CH2CH* → C2H2* + H* on Ir(211) by RPBE//rev-vdW-DF2 → activation barrier from the adsorbed reactant 0.84 eV
SiH3* → SiH2* + H* step on the Si-terminated RhSi(011) slab (MnP prototype, axes b < a < c) by rev-vdW-DF2 (remark: this method missed its lab check) → activation barrier from the adsorbed reactant 0.20 eV
dissociation of adsorbed CH3 into adsorbed CH2 and adsorbed H on the Si-terminated (021) surface of C49-TiSi2 (indexed with a < c < b) by rev-vdW-DF2 (remark: this method missed its lab check) → activation barrier from the adsorbed reactant 0.92 eV
the reaction SiFI3* → SiFI2* + I* on Si-terminated tetragonal WSi2(112) by RPBE//rev-vdW-DF2 (remark: the saddle is mainly another motion than the bond's breaking; the reactant is unbound in this method, so this means little) → activation barrier from the adsorbed reactant 0.34 eV
dissociation step CHOH(a) → CH(a) + OH(a) on the Si-terminated (10-11) slab of hexagonal MoSi2 by rev-vdW-DF2 (remark: this method missed its lab check) → activation barrier from the adsorbed reactant 0.36 eV
BCl2* → BCl* + Cl* on Mo(110) by RPBE//rev-vdW-DF2 → activation barrier from the adsorbed reactant 0.06 eV
reaction Ru(Me-amd)2(CO)* → Ru(Me-amd)2* + CO* on Ru/Si-terminated CsCl-type RuSi(110), Me-amd: N,N'-dimethylacetamidinate by r2SCAN+rVV10//rev-vdW-DF2 (remark: the same calculation in rev-vdW-DF2 missed its lab check) → activation barrier from the adsorbed reactant 1.33 eV
N(CH3)3* → CH3N(CH2)CH3* + H* on Ru(0001) by r2SCAN+rVV10//rev-vdW-DF2 (remark: the same calculation in rev-vdW-DF2 missed its lab check) → activation barrier from the adsorbed reactant 0.66 eV, energy of the transition state relative to the gas-phase reactant -0.90 eV
the reaction SiHCH2CHCH2* → CH2CHCH2* + SiH* on Si-terminated IrSi(011) (axes b < a < c) by RPBE//rev-vdW-DF2 → activation barrier from the adsorbed reactant 0.29 eV
decomposition of adsorbed SiCl3CH3 to adsorbed SiCl2CH3 and adsorbed Cl on silicon-terminated HfSi(210) (indexed with b < c < a) by rev-vdW-DF2 (remark: this method missed its lab check) → activation barrier from the adsorbed reactant 0.32 eV, energy of the transition state relative to the gas-phase reactant -0.39 eV
the reaction W(CH3)6* → W(CH2)(CH3)5* + H* on W(110) by optB88-vdW//rev-vdW-DF2 (remark: the same calculation in rev-vdW-DF2 missed its lab check; a reactant or product has no intact minimum) → activation barrier from the adsorbed reactant 0.47 eV, energy of the transition state relative to the gas-phase reactant -0.41 eV
reaction Al(CH3CH(CH3)O)(CH3)2* → Al(CH3CH(CH3)O)(CH3)* + CH3* on Al-terminated γ-TiAl(110) by RPBE//rev-vdW-DF2 (remark: the top lies below the separated reactants or products) → activation barrier from the adsorbed reactant -0.01 eV, energy of the transition state relative to the gas-phase reactant -0.75 eV
reaction Zr(N(CH3)2)(Cp)* → Zr(N(CH3)2)* + (Cp)* on Si-terminated ZrSi2(021) (axes c < a < b) by rev-vdW-DF2 (remark: this method missed its lab check; the barrier may be too low, as DFT didn't follow the whole path; a much lower path may exist) → activation barrier from the adsorbed reactant 1.80 eV
the reaction cyclo[C(CH2CH3)(SiI)CHCHCHCH]* → cyclo[C(CH2CH3)(Si)CHCHCHCH]* + I* on Ni-terminated δ-Ni2Si(100) (axes b < a < c) by r2SCAN+rVV10//rev-vdW-DF2 (remark: the same calculation in rev-vdW-DF2 missed its lab check) → activation barrier from the adsorbed reactant 0.14 eV
the reaction Al(CH3CH(CH2)CH3)(N(CH3)2)* → Al(CH3CH(CH2)CH3)* + N(CH3)2* on Al-terminated Al3Ta(110) by rev-vdW-DF2 (remark: this method missed its lab check) → activation barrier from the adsorbed reactant 0.98 eV
dissociation of adsorbed CH2NH to adsorbed CHNH and H on Sc/Si-terminated ScSi(010) (unit cell with c < a < b) by r2SCAN+rVV10//rev-vdW-DF2 (remark: the same calculation in rev-vdW-DF2 missed its lab check) → activation barrier from the adsorbed reactant 0.80 eV, energy of the transition state relative to the gas-phase reactant -1.08 eV
the reaction SiCl2I2* → SiCl2I* + I* on Si-terminated NiSi2(111) by rev-vdW-DF2 (remark: this method missed its lab check) → activation barrier from the adsorbed reactant 0.35 eV, energy of the transition state relative to the gas-phase reactant -0.25 eV
surface decomposition of SiHCl2* to SiCl2* + H* on the Si termination of TaSi2(10-12) by optB88-vdW//rev-vdW-DF2 (remark: the same calculation in rev-vdW-DF2 missed its lab check) → activation barrier from the adsorbed reactant 0.22 eV
the reaction cyclo[C(CH)CCHCHCH]* → CHCCHCHCHC* on Pt(111) by rev-vdW-DF2 (remark: this method missed its lab check) → activation barrier from the adsorbed reactant 0.99 eV
dissociation of adsorbed Ti(NH2)I2 into adsorbed Ti(NH)I2 and H on the N/Ti-terminated TiN(100) surface by r2SCAN+rVV10//rev-vdW-DF2 (remark: the same calculation in rev-vdW-DF2 missed its lab check) → activation barrier from the adsorbed reactant 1.06 eV
the reaction Mo(N(CH3)2)* → Mo(CH3NCH2)* + H* on Si-terminated Mo3Si(110) by RPBE//rev-vdW-DF2 (remark: the barrier may be too low, as DFT didn't follow the whole path) → activation barrier from the adsorbed reactant 0.63 eV
reaction H2* → 2 H* on Si-terminated CoSi2(111) precovered with 2.0 Co(Cp) per nm², surface cell area 1.49 nm² by rev-vdW-DF2 (remark: this method missed its lab check on clean surfaces' barriers) → activation barrier from the adsorbed reactant 0.99 eV, reverse activation barrier from the separately adsorbed products 1.35 eV, energy of the transition state relative to the gas-phase reactant 0.90 eV
dissociation of adsorbed AlHF2 into adsorbed AlF2 and H on the Al/Rh-terminated RhAl(110) surface by r2SCAN+rVV10//rev-vdW-DF2 (remark: the same calculation in rev-vdW-DF2 missed its lab check) → activation barrier from the adsorbed reactant 0.04 eV, energy of the transition state relative to the gas-phase reactant -2.99 eV
decomposition of adsorbed SiI2 to adsorbed SiI and adsorbed I on silicon-terminated TiSi(210) (indexed with b < c < a) by RPBE//rev-vdW-DF2 (remark: a bond is so stretched that an adsorbate may be little more than its pieces; the top lies below the separated reactants or products) → activation barrier from the adsorbed reactant 0.05 eV
formation of SiI* and iPr-amd* from SiIN(C(CH3)(NCH(CH3)2))(CH(CH3)2)* on the NiSi(111) surface terminated by Ni and Si atoms, iPr-amd: N,N'-diisopropylacetamidinate by RPBE//rev-vdW-DF2 (remark: the surface itself rearranges; the saddle has no imaginary mode on a rigid slab; the saddle is mainly another motion than the bond's breaking) → activation barrier from the adsorbed reactant 0.00 eV
reaction CCHCHCCHC* → CHCCHCHC* + C* on Rh(111) precovered with 4.0 CO per nm², surface cell area 1.01 nm² by optB88-vdW//rev-vdW-DF2 (remark: the same calculation in rev-vdW-DF2 missed its lab check on clean surfaces' barriers) → activation barrier from the adsorbed reactant 1.26 eV, reverse activation barrier from the separately adsorbed products 1.14 eV, energy of the transition state less that on the clean surface, both relative to the gas 0.06 eV
the reaction Al(C2H5)Cl2* → AlCl2* + C2H5* on Al-terminated θ-CuAl2(001) by RPBE//rev-vdW-DF2 → activation barrier from the adsorbed reactant 0.78 eV, energy of the transition state relative to the gas-phase reactant -0.06 eV
Co(CO)2(NO)(ads) → Co(CO)(NO)(ads) + CO(ads) on Co(0001) by RPBE//rev-vdW-DF2 → activation barrier from the adsorbed reactant 1.03 eV
surface decomposition of CH3CCH2* to CH3CCH* + H* on the Al termination of Al3Ti(110) by rev-vdW-DF2 (remark: this method missed its lab check) → activation barrier from the adsorbed reactant 0.46 eV
the reaction AlH2(iPr-amd)* → AlH2* + iPr-amd* on Al/Ni-terminated NiAl(110), iPr-amd: N,N'-diisopropylacetamidinate by RPBE//rev-vdW-DF2 (remark: a much lower path may exist; further bonds break past the saddle) → activation barrier from the adsorbed reactant 3.51 eV, energy of the transition state relative to the gas-phase reactant 2.40 eV
the reaction NH2NH* → NHNH* + H* on N-terminated ε-TaN(10-11) by RPBE//rev-vdW-DF2 → activation barrier from the adsorbed reactant 0.56 eV
the reaction CH3NH2* → CH3NH* + H* on Al/Co-terminated CoAl(110) by r2SCAN+rVV10//rev-vdW-DF2 (remark: the same calculation in rev-vdW-DF2 missed its lab check; the slab's lower magnetic state isn't used) → activation barrier from the adsorbed reactant 0.96 eV, energy of the transition state relative to the gas-phase reactant -0.33 eV